DFT results

TaMnCoAl in F-43m, at 3 GPa by PET-OMat-S+D3(BJ) (machine-learned potential) => mean lattice thermal conductivity at 300 K 32.25 W/(m K), mean lattice thermal conductivity at 300 K with a single isotope of each element 32.25 W/(m K)
In3BAl2Sb6 in Pmm2, no. 25 by DFT (LDA) => computed band gap 0.00 eV
YAlO3 in R-3c, on the lattice of PrAlO3 by PBEsol+U => computed band gap 4.97 eV
Li3MoO3F3 in R3 by DFT-PBEsol (remark: without LO-TO splitting) => top optical phonon 917 cm⁻¹
SrCuF4 in I4/mcm, no. 140 by DFT-HSE06 (remark: without LO-TO splitting) => top optical phonon 493 cm⁻¹
Zn3Al2S5Se in R3, no. 146 by r2SCAN+D3(BJ) => mean electron mass 0.23 electron masses
MoGeSi in I4mm by DFT-PBEsol => density of states within about 0.2 eV of the Fermi level 0.125 states/eV per atom, shear modulus (Hill average) 168.2 GPa, Young's modulus (Hill average) 393.5 GPa, Drude plasma energy (mean over directions) 2.284 eV, Drude plasma energy (in the basal plane) 2.111 eV, Drude plasma energy (along c) 2.594 eV
SrMgAg5 in I-4m2, no. 119 by PET-OMat-S (machine-learned potential) => energy of formation -0.23 eV per atom